r2SCAN run on LaYFe2Si2 (P4/nmm) finished: net magnetization = 0.00 μB/atom
r2SCAN run on Y2IrGe2 (C2/m) finished: bulk modulus B0 = 106 GPa
r2SCAN run on W3Co2Al (P2) finished: volume = 13.6 Å^3/atom
r2SCAN+rVV10 run on Ru3As2 (C2/m) finished: formation energy = -0.14 eV atom⁻¹
r2SCAN run on LuMgFe8B2 (P6/mmm) finished: calculated band-gap energy = 0.00 eV
r2SCAN run on Na3Y2TiSe6 (P-3m1) finished: density ρ = 4.37 g/cm³, signed distance to the hull of all other phases (positive above) = 26 meV per atom, cohesive energy = 4.38 eV atom⁻¹
r2SCAN run on BaIrTe3 (P21/c) finished: volume = 33.7 Å^3/atom
r2SCAN run on Fe3RhGe4 (R3) finished: net magnetization = 0.00 μB/atom
r2SCAN+rVV10 run on AgSn2As3 (Cc) finished: density ρ = 5.75 g/cm³, signed distance to the hull of all other phases (positive above) = 39 meV per atom, cohesive energy = 3.22 eV atom⁻¹, density of states at the Fermi energy = 0.01 per eV per atom
r2SCAN run on MnCo3Ni4Si4 (P63/mmc) finished: volume = 10.7 Å^3/atom
r2SCAN+U run on Ni2FeF7 (P21/c) finished: density ρ = 4.43 g/cm³, signed distance to the hull of all other phases (positive above) = 13 meV per atom
r2SCAN+rVV10 run on BaCaGeTe4 (I-4) finished: density ρ = 4.98 g/cm³, signed distance to the hull of all other phases (positive above) = 117 meV per atom, cohesive energy = 3.74 eV atom⁻¹
r2SCAN run on Rb2Pt3TiI6Cl6 (P-1) finished: calculated band-gap energy = 0.51 eV
r2SCAN run on ThCuAsSe (P3m1) finished: net magnetization = 0.00 μB/atom
r2SCAN run on Ta3CoB4 (Pnma) finished: formation energy = -0.71 eV atom⁻¹
r2SCAN run on SiO2 (Pnma) finished: bulk modulus B0 = 45 GPa; vs observed: SiO2 (phase not stated): bulk modulus 38 GPa (silica)
r2SCAN run on Rb3AgO(NO3)F (P-62m), spin-paired calculation finished: calculated band-gap energy = 0.87 eV
r2SCAN run on BaCoGaN2 (P1) finished: maximum on-site magnetic moment = 1.56 μB, volume magnetization μ0M = 0.00 T, spin polarization ratio at the Fermi energy (absolute value) = 51 %
r2SCAN run on LaCo2B2 (I4/mmm), (001) surface, spin-paired calculation finished: surface energy σ = 1.59 J/m^2
r2SCAN run on CaFe2ScN3 (R3m) finished: volume = 11.7 Å^3/atom
r2SCAN run on Tb2FeNiSi2 (Pmn21) finished: maximum spin polarization of the current over all directions = 1 %, maximum altermagnetic spin splitting = 0.32 eV, avg. altermagnetic splitting ΔE_avg = 0.031 eV, E(lowest non-altermagnetic order) − E(lowest altermagnetic order) = 9.1 meV per magnetic atom
diffusion Monte Carlo on cohesion (with LDA's fixed nodes) run on BaCdPF (P4/nmm) finished: diffusion Monte Carlo cohesive energy = 3.75 eV atom⁻¹
r2SCAN+U run on FeIn2AlO6 (Ibca) finished: density ρ = 6.00 g/cm³, signed distance to the hull of all other phases (positive above) = 85 meV per atom
r2SCAN run on InTi2Se4 (Fd-3m), (111) surface finished: surface energy σ = 0.44 J/m^2
r2SCAN run on Ga2ZrO5 (C2/c) finished: density ρ = 5.14 g/cm³, signed distance to the hull of all other phases (positive above) = 187 meV per atom, cohesive energy = 5.72 eV atom⁻¹
r2SCAN run on V9Cr3Cu3Ga4SiC4 (R3) finished: density ρ = 6.95 g/cm³, cohesive energy = 4.95 eV atom⁻¹, density of states at the Fermi energy = 0.369 per eV per atom
r2SCAN+rVV10 run on Ge5Te3 (R-3m) finished: density ρ = 5.76 g/cm³, signed distance to the hull of all other phases (positive above) = 97 meV per atom, cohesive energy = 3.43 eV atom⁻¹, density of states at the Fermi energy = 0.09 per eV per atom
HSE06 run on LiFeMoO4Cl (P21/m) finished: maximum on-site magnetic moment = 3.39 μB, volume magnetization μ0M = 0.00 T, magnetic energy difference ΔE = E_other − EFM (lowest-energy other order) = -23 meV per magnetic atom
r2SCAN run on ZrWO4 (C2/m) finished: volume = 11.6 Å^3/atom
r2SCAN+U run on NbV2O6 (Pca21) (remark: the magnetic order is undecided) finished: maximum on-site magnetic moment = 1.50 μB, magnetic energy difference ΔE = E_other − EFM (lowest-energy other order) = 0.0 meV per magnetic atom
r2SCAN+DMFT at 600 K with a fixed double counting, paramagnetic run on ZrRh4In3 (I4/mmm) finished: paramagnetic DMFT band gap = 0.0 eV, DFT+DMFT mass enhancement factor = 1.09, largest instantaneous local magnetic moment along one axis from DMFT = 1.16 μB, maximum single-axis long-lived local moment of the paramagnetic phase from DMFT = 0.03 μB
r2SCAN+rVV10 run on NaInSnSb (R-3m) finished: formation energy = -0.27 eV atom⁻¹